First-principles data

## orthorhombic In24NbV7O56 (space group No. 42)
r²SCAN results
net spin moment: 0.00 μB per atom

## marcasite-type OsTe2
r²SCAN results
net spin moment: 0.00 μB per atom

## CaZn2F6 (space group P-31m)
r2SCAN+rVV10 results
net spin moment: 0.00 μB per atom

## trigonal BiTe (space group No. 164)
rev-vdW-DF2 results
net spin moment: 0.00 μB per atom

## tetragonal CeSnOS2 (space group No. 129)
r²SCAN results
remark: the magnetic order is undecided
net spin moment: 0.12 μB per atom

## wurtzite InSb (space group P63mc)
r2SCAN+rVV10 results
net spin moment: 0.00 μB per atom

## Zn15Hf16TiO48 (space group P1)
r²SCAN results
remark: the magnetic order is undecided
net spin moment: 0.03 μB per atom

## tetragonal Cu15Zn4In (space group No. 123)
r²SCAN results
net spin moment: 0.00 μB per atom